Compound & System & Method & Remark & Length of the hop over the barrier [Å] & Largest net move of an atom of the glass in the hop over the barrier [Å] & Barrier of that single hop from its shallower side (at coarser settings) [eV] & Barrier of that single hop from its deeper side (at coarser settings) [eV] \\
\hline
densified a-SiO2 & one H2O molecule, at the migration bottleneck of one glass model, inside a ring with 7 Si and 7 O members, centred 2.16 Å from the nearest atom before gas insertion, tightest contact 1.87 Å from guest H to host O & r2SCAN+rVV10 & the glass is a bond-switching model; a lower path may be missing & 3.8 & 0.4 & 0.51 & 1.02 \\